{"formula": "MgMnCoPt", "sg": "#111", "xc": "DFT-r2SCAN", "net magnetic moment μ [μ_B/atom]": 1.30}
{"formula": "Ti3Ru4Ni2Al3", "sg": "#164", "case": "P-3m1 atomic arrangement with 33% mixed pairs", "xc": "WC", "net magnetic moment μ [μ_B/atom]": 0.00}